Computed values

We ran PBEsol on HSE06 geometries on $\mathrm{Se_{N}}$ in w-AlN (charge 0, spin 1/2, about Cs symmetry, nucleus: N with 4 Al at 1.86 to 1.90 Å, 1.88 Å from the atom with the most spin, mean of 2 alike) and found that its isotropic ¹⁴N hfcc is 34.8 MHz, its nitrogen-14 anisotropic hyperfine parameter (A∥ − a)/2 is 1.75 MHz, its C$_{Q}$(¹⁴N) is -0.65 MHz and its Voronoi spin population of the atom is 0.050 electrons.